Computed values

ordered Cd0.125Zn0.875Te in R3m | Stillinger-Weber (force field) | G_H 20.20 GPa | Young's modulus (Voigt–Reuss–Hill average) 53.45 GPa | elastic constant C11 81.36 GPa | elastic constant C12 37.67 GPa | elastic constant C13 34.22 GPa | elastic constant C33 78.87 GPa
ZrHfSc6O2 in Cm | MACE-MPA-0 (machine-learned potential) | bulk modulus K 92 GPa
Ga5AlP4Sb2 in Pmm2 | HSE06 | calculated energy band gap 1.02 eV
Al3Co2 in I4/mmm | PBEsol (remark: without LO-TO splitting) | ω_max(Γ) 417 1/cm